First-principles data

A Gd dopant on a Mg site in MgZn3Se4 (P-43m) (an ordered alloy, with chemical potentials relative to the elements of 0 eV for Gd and 0 eV for Mg) was studied in r²SCAN with HSE06 band edges (remark: the guest's 4f shell is frozen; not checked against measurements), where its defect formation energy at the valence band maximum (q = +1) equals -2.10 eV, its defect formation energy at the valence band maximum (q = -1) equals 3.64 eV and its formation energy (EF = Eg/2) equals -0.78 eV.

Antisite C on the Si sublattice neighboring a Cl dopant on a C site in 4H-SiC (P63mc) (on the hexagonal site of C and the quasi-cubic site of Si, net spin 1 μB at charge 0 and 0 μB at charge -1) was studied in HISS + one-dimensional multiphonon theory with HSE06 coupling (remark: the same atoms are lower as another defect; depends on the cell's size; such values missed their lab check badly, and real capture can be far faster), where its direct multiphonon electron capture cross-section at 300 K, charge state 0 equals 2.1e-14 cm².

Within harmonic transition-state theory on optB88-vdW//rev-vdW-DF2, the reaction CoCp(CO)2* → Co(cyclo[CCHCHCHCH])(CO)2* + H* on Si-terminated CoSi2(111) precovered with 3.4 (Cp) per nm² (1.49 nm² cell) (remark: the same calculation in rev-vdW-DF2 missed its lab check on clean surfaces' barriers; the barrier may be far too high, as the path may not begin at the reactant's lowest pose; the surface itself rearranges; the layer rearranges into a higher form than its reference, and a lower one may exist; the search may have missed a lower arrangement of the layer; may be too fast, as any rise to the separated fragments isn't counted) is found to have a log10(kf/s⁻¹) at 200 °C of -10.0, a log10(kf/s⁻¹) at 300 °C of -6.6, a log10(kf/s⁻¹) at 400 °C of -4.2 and a base-10 logarithm of the reaction probability per incident gas molecule at 300 °C, if not blocked by the layer of -16.8.

Within HSE06 ΔSCF on r²SCAN+rVV10 geometries, a C atom (in C6H17N2OZr; bonded to 2 H, N and C; one of 2 alike) of the adsorbed product of the step O-Zr(NEtMe)3* + H2O → O-Zr(NEtMe)2(OH)* + HNEtMe (earlier: Zr(NEtMe)4 binds at O-H and loses NEtMe as HNEtMe) on hydroxylated hexagonal La2O3(0001) (10.0 OH/nm²) (coverage 0.83 per nm²) (remark: not checked against measurements; one of several forms of this termination; the surface is metastable, as it has a lower form; the product may have lower forms; a little less sure, as it converged slowly) is found to have a shift in C 1s binding energy relative to C bonded to 2 H, N and C in gas-phase Zr(NEtMe)4 (TEMAZ) of -1.30 eV.

The reaction GaCl3* + DME(g) → GaCl3(DME)* (DME = 1,2-dimethoxyethane) at a top Ga atom (originally bonded to 3 O) on pristine β-Ga2O3(010) (1.37 nm² cell) was studied in r²SCAN+rVV10 (remark: not checked against measurements; a state may be metastable; the surface is metastable, as it has a lower form), where its reaction energy of the ligand's uptake equals -1.12 eV.

Within r²SCAN ΔSCF on HSE06 geometries, a Hf atom (bonded to 6 O at 2.03 to 2.22 Å; bonded to the added O; 0.6 Å into the amorphous HfO2 from the interface) at interstitial O (charge -2; 1.1 Å into the amorphous InGaZnO4 from the interface) in a stack of amorphous HfO2 on amorphous InGaZnO4 (remark: atoms' shifts narrowly missed their lab check; one small model of the interface; includes a wider rearrangement of the stack; atoms move off their sites; the frozen core made Hf's shifts 21% too large in test molecules) is found to have a Hf 4f CLS vs. mean BE inside defect-free a-HfO2 of -0.48 eV.

Within r2SCAN, a Zn atom (bonded to 4 O; 3.91 Å from the defect) at an O vacancy holding one H (charge +1; as H on metal; the missing O was bonded to 2 In and 1 Ga; nearest metals Ga at 1.9 Å, In at 2.3 Å, In at 2.3 Å, Zn at 3.0 Å and In at 3.7 Å) in amorphous In-Ga-Zn oxide (In:Ga:Zn = 1:2:1) (remark: such values missed their lab check; a learned potential made the glass) is found to have a ⁶⁷Zn quadrupolar coupling constant C_Q of -14.3 MHz and a ηQ of 0.83.

Within r²SCAN+rVV10, benzotriazole adsorbed on bare monoclinic HfO2(-111) (coverage 0.76 per nm², intact) (remark: at best metastable, as a reacted form is lower in r2SCAN+rVV10) is found to have a shortest bond from adsorbate N to surface Hf of 2.45 Å and a largest change in N-N bond length on adsorption of -0.036 Å.

The reaction GeH3* → GeH2* + H* (decomposition of an adsorbed fragment; the group's H moves to a surface Ge atom that is three or more bonds from its site) at the two atoms of one dimer (Ge-GeH3 and Ge-H) on otherwise clean Ge(001)-2×1 under −1.5% in-plane strain (2.48 nm² cell) was studied in r²SCAN+rVV10 (remark: this method missed its lab check on barriers; a lower path may exist), where its reaction barrier equals 1.27 eV and its Ea,rev equals 0.74 eV.

Ba-doped, O-deficient tetragonal Hf0.5Zr0.5O2 (P42/nmc) with Ba on 6.25% of cation sites and compensating vacancies on 3.12% of O sites (clamped to the polar phase's (001) plane at 0% biaxial strain, in its own lowest orientation, one quasi-random Hf15Zr15Ba2O62 cell) was studied in r²SCAN+rVV10 (remark: the tetragonal cell is distorted, and is tetragonal only on average), where its O effective coordination number equals 3.3 and its d_mean(O), bond length equals 2.141 Å.

A S dopant on a N site neighboring a Sc dopant on an Al site in w-AlN (charge 0, spin 1/2, about Cs symmetry, nucleus: Al with 4 N at 1.84 to 1.91 Å, 3.1 Å from the atom with the most spin, mean of 2 alike) was studied in HSE06 (remark: the sign means little, as η is near 1), where its ²⁷Al nuclear quadrupole coupling constant (NQCC) equals -3.90 MHz and its quadrupolar asymmetry parameter ηQ equals 0.97.

the initially clean α-Al2O3(1-102) surface with 1.6 O atoms per nm² each replaced by 2 Br (1.22 nm² cell) was studied in r²SCAN+rVV10 (remark: a rebuilt layer, which a real surface needn't reach; from a provisional projection), where its average Br–Al ICOHP of added Br bonded to 2 Al equals -4.08 eV and its mean Br-Al bond order (ICOBI) for added Br bonded to 2 Al equals 0.54.